Formula; Case; Functional; Remark; Lower limit of log10(uptake rate on Ru(0001) / uptake rate on hydroxylated Si3N4) at 250 °C; Lower limit of log10(uptake rate on Ru(0001) / uptake rate on hydroxylated Si3N4) at 350 °C; Upper bound of log10 of the Ru(0001)-to-hydroxylated-Si3N4 uptake-rate ratio at 250 °C; Upper bound of log10 of the Ru(0001)-to-hydroxylated-Si3N4 uptake-rate ratio at 350 °C
bare Ru(0001) compared with β-Si3N4(0001) terminated by 6.0 OH and 6.0 NH groups per nm²; "initial uptake of tricarbonyl(trimethylenemethane)ruthenium after the inhibitor acetic acid (100 Pa; a layer with a one-molecule gap in each cell wherever it stays), precursor supplied at 10 Pa"; transition-state theory on rev-vdW-DF2//r2SCAN+rVV10 (no better than guessing on published processes); "this method missed its lab check on sticking probabilities; first steps on ideal surfaces, not a film's selectivity; the limits are for a further step that takes 1 s or no time; the slab has a lower form; this approach missed its lab check on selectivity; uptake on Ru(0001) is rough; uptake on hydroxylated Si3N4 may be too low"; -9.5; -8.0; -7.0; -5.0